Crystal & Symmetry & Case & Theory & Remark & Result \\
\hline
SiGeO$_4$ (100) & P2$_1$ & 4.4 Å film & DFT (PBE) & - & ionization energy 8.4 eV \\
Mo$_2$NbTi & Imm2 & - & DFT-LDA & - & electronic density of states near the Fermi level (within about 0.2 eV) 0.838 states/eV per atom \\
Al$_3$GaPAs$_3$ & Pm & - & r2SCAN meta-GGA & - & mean As–neighbor distance (4 nearest neighbors) 2.451 Å \\
GeBiSbTe4 & R3m & 2D form, 2L & HSE06 hybrid DFT & doubtful & EA 4.1 eV \\